Task: estimate the DFT (PBEsol) result for orthorhombic Ga2Co (Fddd).
Answer: formation energy per atom -0.29 eV atom⁻¹

Q: What does DFT (PBEsol) give for ZnGa4Al5 (P2/m)?
A: The formation energy per atom is 0.02 eV atom⁻¹.

Q: What does DFT (PBEsol) give for monoclinic Sc5Y2N7 (C2/m)?
A: The formation energy per atom is -1.95 eV atom⁻¹.

Q: What does DFT (PBEsol) give for orthorhombic WTiHf4 (Amm2)?
A: The formation energy per atom is 0.10 eV atom⁻¹.

Task: estimate the DFT (PBEsol) result for monoclinic Pt3S2Se2Te2 (Cm).
Answer: formation energy per atom -0.39 eV atom⁻¹

Q: What does DFT (PBEsol) give for monoclinic HgMg2Se3 (Cc)?
A: The formation energy per atom is -0.87 eV atom⁻¹.

Task: estimate the HSE06 hybrid DFT result for CoPtSe4 (P2/m) (remark: doubtful: it includes the strain energy of another functional's geometry).
Answer: formation energy per atom -0.38 eV atom⁻¹

Task: estimate the r2SCAN meta-GGA result for trigonal In3Ir2 (P-3m1).
Answer: formation energy per atom -0.22 eV atom⁻¹

Q: What does MS-PBEl give for hexagonal Al3PtNb2 (P63/mmc) (remark: doubtful: it includes the strain energy of another functional's geometry)?
A: The formation energy per atom is -0.74 eV atom⁻¹.

Task: estimate the rMS-RPBEl result for Rh4Co5 (I4/mmm) (remark: doubtful: it includes the strain energy of another functional's geometry).
Answer: formation energy per atom 0.04 eV atom⁻¹

Task: estimate the DFT (PBEsol) result for NbCr (Pm-3m).
Answer: formation energy per atom 0.05 eV atom⁻¹

Q: What does r2SCAN meta-GGA give for Ta5Ru (P4/mmm)?
A: The formation energy per atom is -0.20 eV atom⁻¹.